First-principles data

With r2SCAN meta-GGA, we obtain for Mg6In12Sn (R-3m) a nearest-neighbour spacing d(In–In) of 2.92 angstrom, a shortest Mg–Sn bond length of 3.04 angstrom and a shortest Mg–In bond length of 3.06 angstrom.

With r2SCAN meta-GGA, we obtain for B<sub>2</sub>NiRh<sub>5</sub>Sc<sub>2</sub> (P4/mbm) a shortest Rh–B bond length of 2.17 angstrom, a shortest Ni–Rh bond length of 2.58 angstrom and a shortest Sc–B bond length of 2.59 angstrom.